Calculated properties

wurtzite gallium nitride in P6$_{3}$mc, #186, Ga-site Be next to Ga-site Fe, charge -1, spin 5/2, about C1 symmetry, nucleus: Ga with 4 N at 1.95 Å, 3.17 Å from the atom with the most spin; HSE; ⁶⁹Ga quadrupole coupling constant: 2.40 MHz; asymmetry parameter of the electric-field-gradient (EFG) tensor: 0.56; ∫(ρ↑ − ρ↓) dV over the atom's Voronoi cell: 0.008 electrons; s contribution to the site's PAW-sphere spin magnetisation: 0.002 electrons; site-projected net spin of p character (PAW sphere): 0.004 electrons; d contribution to the site's PAW-sphere spin magnetisation: 0.003 electrons
beta-Ga2O3 in C2/m, S on O's site next to S on O's site, charge +1, spin 1/2, on the O site with 3 Ga at a mean 1.91 Å and the O site with 3 Ga at a mean 1.91 Å, about Ci symmetry, nucleus: Ga with 5 O at 1.93 to 2.09 Å and 1 S at 2.36 Å, 2.36 Å from the atom with the most spin, mean of 2 alike; HSE (remark: this charge is never the stable one); ⁶⁹Ga quadrupole coupling constant: 6.92 MHz; asymmetry parameter of the electric-field-gradient (EFG) tensor: 0.78; ∫(ρ↑ − ρ↓) dV over the atom's Voronoi cell: 0.051 electrons; s contribution to the site's PAW-sphere spin magnetisation: 0.011 electrons; site-projected net spin of p character (PAW sphere): 0.019 electrons; d contribution to the site's PAW-sphere spin magnetisation: 0.011 electrons